DFT results

We ran r2SCAN on CuF₃Rb in Pbam and found that its density is 4.91 g/cm³, its energy above competing phases is 29 meV/atom and its cohesive energy is 3.81 eV/atom.

We ran r²SCAN+rVV10 on Br₄I₂PdSe₂ in P1̄ and found that its density is 4.79 g/cm³, its energy above competing phases is 25 meV/atom and its cohesive energy is 2.26 eV/atom.

When LiNi₂Zr₂ in P4/mbm is calculated with r2SCAN, the density is 6.12 g/cm³, the energy above competing phases is 119 meV/atom, the cohesive energy is 4.70 eV/atom and the states at Fermi level is 0.81 per eV per atom.

When O₇Se₂Sr₂ in P2₁ is calculated with r2SCAN, the density is 4.38 g/cm³, the energy above competing phases is 17 meV/atom and the cohesive energy is 4.52 eV/atom.

We ran r2SCAN on SnTi₃ in Pm3̄m and found that its density is 5.91 g/cm³, its energy above competing phases is 41 meV/atom, its cohesive energy is 4.63 eV/atom and its states at Fermi level is 0.84 per eV per atom. As measured, SnTi3 (P63/mmc) has a density of 6 g/cm³.

When BaPa2TiN5 in Immm is calculated with r2SCAN, the density is 9.03 g/cm³, the energy above competing phases is 39 meV/atom, the cohesive energy is 6.57 eV/atom and the states at Fermi level is 0.36 per eV per atom.

We ran r2SCAN on Br₃CsLu in P6₃/mmc and found that its density is 5.24 g/cm³, its energy above competing phases is 133 meV/atom, its cohesive energy is 3.66 eV/atom and its states at Fermi level is 0.33 per eV per atom.

When Ba₃NiO₉Ta₂ in P3̄m1 is calculated with r2SCAN, the density is 7.97 g/cm³, the energy above competing phases is -49 meV/atom and the cohesive energy is 6.54 eV/atom. In experiments on Ba3NiO9Ta2 (P-3m1), the density is 8.017 g/cm³ (1:2 ordered hexagonal perovskite, theoretical density from lattice parameters).

When Cs2(N3)Br in I4/mmm is calculated with r²SCAN+rVV10, the density is 3.90 g/cm³, the energy above competing phases is 15 meV/atom and the cohesive energy is 3.75 eV/atom.

When Cs₄I₆Mg in Im3̄m is calculated with r²SCAN+rVV10, the density is 3.57 g/cm³, the energy above competing phases is 87 meV/atom and the cohesive energy is 2.81 eV/atom.

When CsAg2F7 in Pbcn is calculated with r2SCAN, the density is 4.23 g/cm³, the energy above competing phases is 41 meV/atom and the cohesive energy is 2.85 eV/atom.

We ran r²SCAN+U+rVV10 on ClCoI in P3m1 and found that its density is 4.71 g/cm³ and its energy above competing phases is 68 meV/atom.

We ran r²SCAN+U on Cl₆CoMo in C2 and found that its density is 2.99 g/cm³ and its energy above competing phases is 3 meV/atom.

We ran r²SCAN+rVV10 on AsCuHg₂S₄ in Cm and found that its density is 6.18 g/cm³ and its cohesive energy is 2.82 eV/atom.

When CsF₆Os in F4̄3m is calculated with r2SCAN, the density is 3.80 g/cm³, the energy above competing phases is 41 meV/atom and the cohesive energy is 4.15 eV/atom.

When Fe₃Ga in Pm3̄n is calculated with PBE, the density is 8.07 g/cm³, the energy above competing phases is 65 meV/atom, the cohesive energy is 4.40 eV/atom and the states at Fermi level is 0.52 per eV per atom.